Crystal  Case  Theory  Remark  Piezoelectric strain coefficient d33,f of a clamped thin film, normal to the film plane [pm/V]
polar Pca2₁ phase of Hf0.5Zr0.5O2 with 12.5 cat.% Sc and compensating vacancies on 3.12% of O sites  film orientation (001), biaxial strain 0%, alloy model: one Hf14Zr14Sc4O62 SQS, domain state: single, tensor axes: 1 = long axis, 3 = P direction from the fluorite reference  LDA  not checked against measurements; the polar phase is strongly distorted; functionals disagree widely  -0.17
polar orthorhombic (Pca21) ZrO2 with Ca on 3.12% of the cation sites and compensating vacancies on 1.56% of the O sites  (001) film at +3% biaxial strain, one quasi-random Zr31CaO63 cell, single domain, axis 1 the long one and 3 along the polarization as counted from fluorite  r²SCAN+rVV10  not checked against measurements  -8.05
polar Pca2₁ phase of Hf0.5Zr0.5O2 with 6.25 cat.% Ba and compensating vacancies on 3.12% of O sites  film orientation (111), biaxial strain +2%, alloy model: one Hf15Zr15Ba2O62 SQS, domain state: single, tensor axes: 1 = long axis, 3 = P direction from the fluorite reference  LDA  not checked against measurements; the polar phase is strongly distorted; functionals disagree widely  -0.75
Ce-substituted Pca2₁ ZrO2, 6.25% of cation sites  film orientation (001), biaxial strain 0%, alloy model: one Zr30Ce2O64 SQS, domain state: single, tensor axes: 1 = long axis, 3 = P direction from the fluorite reference  r2SCAN  not checked against measurements  -4.20
wurtzite GaN with Sc on 50% of the cation sites  (0001) film at -3% biaxial strain, one quasi-random Ga24Sc24N48 cell, single domain  r2SCAN  the same calculation in r2SCAN+rVV10 missed its lab check  5.09
polar Pca2₁ phase of ZrO2 with 6.25 cat.% Sc and compensating vacancies on 1.56% of O sites  film orientation (111), biaxial strain -2%, alloy model: one Zr30Sc2O63 SQS, domain state: single, tensor axes: 1 = long axis, 3 = P direction from the fluorite reference  PBEsol  not checked against measurements  -2.94
B-doped wurtzite Al0.75Sc0.25N with B on 8.33% of cation sites  (0001)-oriented film at +2% biaxial strain, single Al32Sc12B4N48 special quasirandom structure, monodomain  PBEsol  the same calculation in r2SCAN+rVV10 missed its lab check  17.87
polar Pca2₁ phase of HfO2 with 6.25 cat.% Al and compensating vacancies on 1.56% of O sites  film orientation (001), biaxial strain +1%, alloy model: one Hf30Al2O63 SQS, domain state: single, tensor axes: 1 = long axis, 3 = P direction from the fluorite reference  r²SCAN+rVV10  not checked against measurements  -3.87
polar Pca2₁ phase of HfO2 with 6.25 cat.% Ca and compensating vacancies on 3.12% of O sites  film orientation (111), biaxial strain +2%, alloy model: one Hf30Ca2O62 SQS, domain state: single, tensor axes: 1 = long axis, 3 = P direction from the fluorite reference  PBEsol  not checked against measurements  2.71
Cd-doped wurtzite ZnO with Cd on 25% of cation sites  (0001)-oriented film at -1% biaxial strain, single Zn36Cd12O48 special quasirandom structure, monodomain  LDA  the same calculation in r2SCAN+rVV10 missed its lab check; the gap is narrow, which makes responses unsure  5.96
Gd-doped wurtzite AlN with Gd on 8.33% of cation sites  (0001)-oriented film at +2% biaxial strain, single Al44Gd4N48 special quasirandom structure, monodomain  LDA  the same calculation in r2SCAN+rVV10 missed its lab check  8.17
polar o-ZrO2 co-doped on the cation sublattice with La (6.25%) and Nb (6.25%)  film orientation (001), biaxial strain -2%, alloy model: one Zr28La2Nb2O64 SQS, domain state: single, tensor axes: 1 = long axis, 3 = P direction from the fluorite reference  LDA  not checked against measurements  -4.31
wz-AlN:Zn,Si with 8.33% Zn and 8.33% Si as percentages of all cation sites  (0001)-oriented film at -2% biaxial strain, single Al40Zn4Si4N48 special quasirandom structure, monodomain  LDA  the same calculation in r2SCAN+rVV10 missed its lab check  2.79
polar orthorhombic HfO2 (Pca2₁) with N on 3.12% of anion sites, charge-compensated by vacancies on 1.56% of O sites  (111) film, biaxial misfit strain +2%, Hf32O61N2 computational cell, one domain, axis 1 longest, P defined relative to fluorite and pointing along axis 3  r2SCAN  not checked against measurements  -0.80
polar Pca2₁ phase of Hf0.5Zr0.5O2 with 3.12 cat.% Sr and compensating vacancies on 1.56% of O sites  film orientation (111), biaxial strain 0%, alloy model: one Zr16Hf15SrO63 SQS, domain state: single, tensor axes: 1 = long axis, 3 = P direction from the fluorite reference  LDA  not checked against measurements  -2.18
wz-AlN:Ca,Hf with 16.7% Ca and 16.7% Hf as percentages of all cation sites  (0001)-oriented film at -2% biaxial strain, single Al32Ca8Hf8N48 special quasirandom structure, monodomain  PBEsol  the same calculation in r2SCAN+rVV10 missed its lab check  5.50